First-principles data

Q: What does r²SCAN give for Rh₄TiLa₂As₃ [P4̄m2, No. 115]?
A: The elastic tensor component C11 is 205 GPa, the elastic tensor component C12 is 97.7 GPa, the elastic tensor component C13 is 124 GPa, the elastic tensor component C33 is 190 GPa, the elastic tensor component C44 is 51.2 GPa and the elastic tensor component C66 is 71.8 GPa.

Q: What does r²SCAN+U give for K2CoSnO4 [I-4]?
A: The electron band mass is 0.40 m_e.

Task: estimate the r²SCAN+U result for SnSc₂NiO₆ [R3, No. 146].
Answer: elastic tensor component C15 -1.9 GPa

Q: What does r²SCAN give for Au₂Pd₃Ta [Cmmm, No. 65]?
A: The L* value is 79, the CIELAB a* is 4, the CIELAB b* (+ yellow, − blue) is -4 and the C* is 5.

Q: What does r²SCAN+rVV10 give for C₁₆H₁₇ClO [P1̄, No. 2]?
A: The electron density-of-states effective mass is 5.4 m_e, the effective conduction band density of states (300 K) is 3.1e+20 per cm³, the energy of the next conduction band above the lowest one is 0.03 eV, the mh* is 6.0 m_e, the hole density-of-states effective mass is 6.0 m_e and the effective valence band density of states (300 K) is 3.7e+20 per cm³.

Task: estimate the r²SCAN+U+rVV10 result for CsRb2CuCl5 [I422].
Answer: net magnetic moment μ 0.11 μ_B/atom

Task: estimate the r²SCAN+rVV10 result for ZnLa₆Sb₁₅ [Imm2, No. 44].
Answer: (ρλ)_max (worst transport axis) 93.3 ×10⁻¹⁶ Ω m²

Task: estimate the r²SCAN+rVV10 result for C₂₂H₂₈I₄N₄O₂PtS₂ [P1̄, No. 2].
Answer: hole mass along an axis tilted 11° from [110] 0.74 m_e and hole mass along an axis tilted 5° from [11̄0] 4.9 m_e